crystal	space group	system	theory	result
AuGaTe2	I-42d	on the lattice of AuAlTe2	DFT (r2SCAN)	wavenumber of the lowest-lying optical phonon at the Brillouin zone centre (negative if imaginary) 19.37 cm^-1
tetragonal LiCdPTe<sub>4</sub>	I-4	uniaxial [110] strain of -2.4%	r2SCAN+rVV10	calculated band gap 0.9 eV
tetragonal TiCu<sub>2</sub>Pt<sub>2</sub>	I4/mmm	-	hybrid DFT (HSE06)	calculated band gap 0.0 eV
rhombohedral Hg<sub>3</sub>S<sub>2</sub>Te	R3m	-	PET-OMAD-S (machine-learned potential)	compression modulus 49 GPa